{"compound": "L10 NiPd", "space_group": "P4/mmm, tetragonal", "system": "(110) slab, film thickness 11.3 Å", "method": "r2SCAN+rVV10", "net spin moment [μB/atom]": 0.60}
{"compound": "tetragonal FeTe", "space_group": "P4/nmm", "method": "LDA", "net spin moment [μB/atom]": 0.97}
{"compound": "CrOBr", "system": "2D sheet", "method": "HSEsol", "net spin moment [μB/atom]": 1.00}
{"compound": "CrO₂", "system": "film, in (001) orientation,, approximately 7 Å thick, with S on the outermost O sites", "method": "WC", "net spin moment [μB/atom]": 0.67}
{"compound": "Fe3Ni2", "space_group": "C2/m", "system": "(110) surface, 7.5 Å film", "method": "PBE", "net spin moment [μB/atom]": 1.91}
{"compound": "cubic Pt₃V", "space_group": "Pm3̄m, cubic", "system": "(111) slab, film thickness 6.8 Å", "method": "r2SCAN", "net spin moment [μB/atom]": 0.35}
{"compound": "Cu3Au-type MnNi₃", "experimental value": "saturation moment per atom = 1.02 μB (Cu3Au type (L1_2))", "method": "revPBE", "net spin moment [μB/atom]": 1.13}
{"compound": "NiAs-type CrTe", "space_group": "P6₃/mmc, hexagonal", "system": "(101̄0) slab, film thickness 3.6 Å", "method": "PBE", "net spin moment [μB/atom]": 2.00}
{"compound": "cubic spinel Rh₂CuO₄", "method": "PBE", "net spin moment [μB/atom]": 0.12}
{"compound": "monoclinic PtCo₂Fe", "space_group": "C2/m, monoclinic", "system": "(010) slab, film thickness 7.7 Å", "method": "r2SCAN", "net spin moment [μB/atom]": 1.75}
{"compound": "rhombohedral FeNi", "space_group": "R3̄m, rhombohedral", "system": "(112̄0) slab, film thickness 7.5 Å", "method": "PBE", "net spin moment [μB/atom]": 1.74}
{"compound": "hexagonal GaFe₃Ti₂", "space_group": "P6₃/mmc, hexagonal", "method": "LDA", "net spin moment [μB/atom]": 0.54}